1. Al5ZnRu6 [Immm]: r2SCAN meta-GGA mean atoms-in-molecules (AIM) basin volume for Ru 20.6 Å^3, mean atoms-in-molecules (AIM) basin volume for Zn 10.4 Å^3, mean atoms-in-molecules (AIM) basin volume for Al 5.0 Å^3
2. CuCeRbBr6 [P-1]: r2SCAN+rVV10 net magnetic moment μ 0.00 μB per atom
3. MgAs2S4 [C2/m]: r2SCAN+rVV10 G 20.4 GPa, E-modulus 48.9 GPa, Poisson's ratio σ 0.20, density 3.31 g cm⁻³, inverse volume compressibility 21.9 GPa, universal anisotropy index A^U 2.1
4. Ba8RhAu2Sb [P2/m]: r2SCAN meta-GGA N(E_F) with SOC 0.62 per eV per atom
5. LiAgIn2Se4 [I-4]: r2SCAN+rVV10 formation energy per atom -0.76 eV per atom
6. Ga4RhMg3 [C2/m]: r2SCAN meta-GGA calculated band gap 0.00 eV
7. Ta2SrBa3O9 [P-3m1]: r2SCAN meta-GGA avg. Bader charge (Ba) 1.60 e, avg. Bader charge (Sr) 1.58 e, avg. Bader charge (Ta) 2.96 e, avg. Bader charge (O) -1.37 e
8. BiSc4Se2 [Cmcm]: r2SCAN meta-GGA avg. Bader charge (Sc) 1.32 e, avg. Bader charge (Bi) -1.84 e, avg. Bader charge (Se) -1.73 e
9. ZnCeTlSe3 [Cmcm]: r2SCAN+rVV10 mean atoms-in-molecules (AIM) basin volume for Tl 30.9 Å^3, mean atoms-in-molecules (AIM) basin volume for Ce 20.8 Å^3, mean atoms-in-molecules (AIM) basin volume for Zn 14.3 Å^3, mean atoms-in-molecules (AIM) basin volume for Se 34.4 Å^3
10. Mn8TaZr3 [Cm]: r2SCAN meta-GGA elastic stiffness C11 191 GPa, elastic stiffness C12 23.2 GPa, elastic stiffness C13 39.1 GPa, elastic stiffness C22 207 GPa, elastic stiffness C23 10.4 GPa, elastic stiffness C33 200 GPa
11. Ca7Ba3 [C2/m]: r2SCAN meta-GGA avg. Bader charge (Ba) 0.45 e, avg. Bader charge (Ca) -0.19 e
12. Ti4GeC3 [P63/mmc]: r2SCAN meta-GGA avg. Bader charge (Ti) 1.67 e, avg. Bader charge (Ge) -1.00 e, avg. Bader charge (C) -1.89 e